Rb2MgGeCl6 (Fm-3m); r²SCAN+rVV10; field gradient Vzz (Rb) 0.00 ×10²¹ V/m²; field gradient Vzz (Mg) 0.00 ×10²¹ V/m²; field gradient Vzz (Ge) 0.00 ×10²¹ V/m²; field gradient Vzz (Cl) 9.81 ×10²¹ V/m²; field gradient's asymmetry (Cl) 0.00; quadrupole coupling size (Cl) 19.4 MHz